crystal  space group  theory  result
Sc4Pt7Ga6 intermetallic  Im-3m  r2SCAN  interband imaginary permittivity ε″ at 0.5 eV 36; interband imaginary permittivity ε″ at 0.75 eV 19; interband imaginary permittivity ε″ at 1 eV 20; interband imaginary permittivity ε″ at 1.25 eV 19; interband imaginary permittivity ε″ at 1.5 eV 34; interband imaginary permittivity ε″ at 2 eV 20
Zr6Pt7Ga16 intermetallic  Fm-3m  r2SCAN  interband imaginary permittivity ε″ at 0.5 eV 34; interband imaginary permittivity ε″ at 0.75 eV 33; interband imaginary permittivity ε″ at 1 eV 37; interband imaginary permittivity ε″ at 1.25 eV 26; interband imaginary permittivity ε″ at 1.5 eV 22; interband imaginary permittivity ε″ at 2 eV 24
Ti6FeRh intermetallic  I4/mmm  r2SCAN  interband imaginary permittivity ε″ at 3 eV 19; interband imaginary permittivity ε″ at 5 eV 7.6
TiTaMo6  P4/mmm  r2SCAN  interband imaginary permittivity ε″ at 0.5 eV 61; interband imaginary permittivity ε″ at 0.75 eV 44; interband imaginary permittivity ε″ at 1 eV 37; interband imaginary permittivity ε″ at 1.25 eV 37; interband imaginary permittivity ε″ at 1.5 eV 34; interband imaginary permittivity ε″ at 2 eV 26
Ba2ZnGe2 (barium zinc germanide)  C2/m  r2SCAN  interband imaginary permittivity ε″ at 3 eV 12; interband imaginary permittivity ε″ at 5 eV 6.5
W3Ir2N (tungsten iridium nitride)  P4132  r2SCAN  interband imaginary permittivity ε″ at 3 eV 26; interband imaginary permittivity ε″ at 5 eV 12
Mg2Cu3 intermetallic  Cmce  r2SCAN  interband imaginary permittivity ε″ at 3 eV 6.7; interband imaginary permittivity ε″ at 5 eV 3.5
Zr3PN  Cmcm  r2SCAN  interband imaginary permittivity ε″ at 0.5 eV 44; interband imaginary permittivity ε″ at 0.75 eV 44; interband imaginary permittivity ε″ at 1 eV 42; interband imaginary permittivity ε″ at 1.25 eV 32; interband imaginary permittivity ε″ at 1.5 eV 28; interband imaginary permittivity ε″ at 2 eV 20
Ba3Mg3Zn8 intermetallic  Immm  r2SCAN  interband imaginary permittivity ε″ at 0.5 eV 108; interband imaginary permittivity ε″ at 0.75 eV 69; interband imaginary permittivity ε″ at 1 eV 41; interband imaginary permittivity ε″ at 1.25 eV 37; interband imaginary permittivity ε″ at 1.5 eV 28; interband imaginary permittivity ε″ at 2 eV 17
NiPd4AlP (nickel palladium aluminum phosphide)  P4/mmm  r2SCAN  interband imaginary permittivity ε″ at 3 eV 10; interband imaginary permittivity ε″ at 5 eV 6.0
HfTaGa intermetallic  Fmmm  r2SCAN  interband imaginary permittivity ε″ at 0.5 eV 49; interband imaginary permittivity ε″ at 0.75 eV 34; interband imaginary permittivity ε″ at 1 eV 31; interband imaginary permittivity ε″ at 1.25 eV 26; interband imaginary permittivity ε″ at 1.5 eV 24; interband imaginary permittivity ε″ at 2 eV 18
Ir6GaAl5 intermetallic  Cmmm  r2SCAN  interband imaginary permittivity ε″ at 3 eV 11; interband imaginary permittivity ε″ at 5 eV 8.1
Ti4GaGe7  I-4m2  r2SCAN  interband imaginary permittivity ε″ at 0.5 eV 41; interband imaginary permittivity ε″ at 0.75 eV 41; interband imaginary permittivity ε″ at 1 eV 38; interband imaginary permittivity ε″ at 1.25 eV 33; interband imaginary permittivity ε″ at 1.5 eV 28; interband imaginary permittivity ε″ at 2 eV 28
Mo6RuGa intermetallic  Pm-3  r2SCAN  interband imaginary permittivity ε″ at 3 eV 25; interband imaginary permittivity ε″ at 5 eV 14
La2NiGa10 intermetallic  I4/mmm  r2SCAN  interband imaginary permittivity ε″ at 0.5 eV 100; interband imaginary permittivity ε″ at 0.75 eV 55; interband imaginary permittivity ε″ at 1 eV 30; interband imaginary permittivity ε″ at 1.25 eV 30; interband imaginary permittivity ε″ at 1.5 eV 33; interband imaginary permittivity ε″ at 2 eV 32
CaPd9Sb2 (calcium palladium antimonide)  P4/mmm  r2SCAN  interband imaginary permittivity ε″ at 3 eV 12; interband imaginary permittivity ε″ at 5 eV 6.2